Sr₃STe₂ [P3̄m1]
functional: DFT (PBEsol)
bulk modulus B_0: 40 GPa

Ti2WPt [Fm-3m]
functional: EAM (force field)
bulk modulus B_0: 204 GPa

MgYCu₂ [P4/mmm]
functional: DFT (PBEsol)
bulk modulus B_0: 72 GPa

Cu₂IrZn [P4/mmm]
functional: SevenNet-0 (machine-learned potential)
bulk modulus B_0: 161 GPa

V4ReMo3 [Fmmm]
functional: DFT (PBEsol)
bulk modulus B_0: 258 GPa

NaAg₄Br₅ [I4/mmm]
functional: DFT (PBEsol)
bulk modulus B_0: 44 GPa

Sr₂Rh₃Al [R3̄m]
functional: DFT (PBEsol)
bulk modulus B_0: 104 GPa

YHgO₆I [P312]
functional: DFT (PBEsol)
bulk modulus B_0: 130 GPa

Rb₂In₂SiGe₃O₁₂ [P1]
functional: DFT (PBEsol)
bulk modulus B_0: 96 GPa

MgHf₂Sn [P4/mmm]
functional: DFT (PBEsol)
bulk modulus B_0: 99 GPa

TaNbMoPd [F-43m]
functional: MACE-MPA-0 (machine-learned potential)
bulk modulus B_0: 224 GPa

ZrRuRhGa [F4̄3m]
functional: hybrid DFT (HSE06)
bulk modulus B_0: 212 GPa

Y₆NbO₁₂ [R3̄]
functional: MACE-MPA-0 (machine-learned potential)
bulk modulus B_0: 142 GPa

Cd₆Se₃Te₂S [P31m]
functional: DFT (LDA)
bulk modulus B_0: 53 GPa

Y₅Sc₃O₄ [C2]
functional: DFT (PBEsol)
bulk modulus B_0: 98 GPa

V₅Pd [Cmmm]
functional: SevenNet-l3i5 (machine-learned potential)
bulk modulus B_0: 175 GPa

Ti₂FeH₂ [I4/mmm]
functional: PET-OMat-S (machine-learned potential)
bulk modulus B_0: 162 GPa

V₃Zn [P4/mmm]
functional: DFT (LDA)
bulk modulus B_0: 186 GPa

Sr₉Te₂Se [C2/m]
functional: DFT (PBEsol)
bulk modulus B_0: 18 GPa

Zr₂VAl₃ [R3̄m]
functional: DFT (PBEsol)
bulk modulus B_0: 127 GPa

KRhTe₂ [P3̄m1]
functional: DFT (PBEsol)
bulk modulus B_0: 46 GPa

Zn5SeTe4 [R-3m]
functional: DFT (PBEsol)
bulk modulus B_0: 67 GPa

AuGa₂AlSb₄ [C2/m]
functional: MACE-MPA-0 (machine-learned potential)
bulk modulus B_0: 44 GPa

Ru₂GeO [R3m]
functional: MACE-MPA-0 (machine-learned potential)
remark: doubtful: the cell is unstable against strain in DFT
bulk modulus B_0: 213 GPa